Computed values

Within r2SCAN with HSE06's shift, glassy Hf0.42Zr0.3Ti0.28O2 (remark: a learned potential made the glass) is found to have a theoretical Tauc gap of 4.272 eV and a refractive index at 633 nm of 2.230. glassy Al0.52Si0.28Hf0.2O1.74 was studied in r2SCAN with HSE06's shift (remark: a learned potential made the glass), where its theoretical Tauc gap equals 6.153 eV and its refractive index at 633 nm equals 1.682.